With PBEsol, we obtain for Cs3SF (space group Pm-3m) a mean atomic volume of 34.7 Å^3/atom.